DFT results

compound, method, result
chemisorbed oxygen on Ru(0001) dosed at 200 K with 30 L of O2, kinetic Monte Carlo on BEEF-vdW (VASP), oxygen coverage 0.77 ML
4-fold supercell of the Σ11(113) copper boundary with C solutes at both interstitial position 1 and the spacious substitutional site, PET-MAD (a learned potential), segregation energy per defect -0.781 eV; boundary energy -0.248 J/m²; excess volume 0.420 Å
O2 on 1/4 ML O/Co(0001), the mean of r²SCAN and BEEF-vdW, O2 dissociation barrier 0.00 eV; O2 dissociative adsorption energy -3.14 eV
oxygen on Cu(111) at +5% strain, the mean of r²SCAN and BEEF-vdW, O adsorption energy at 1/4 ML -1.78 eV; change in work function at 1/4 ML 1 eV; upright O vibration at 1/4 ML 400 cm⁻¹; energy of swapping the top two layers under oxygen 0.00 eV/atom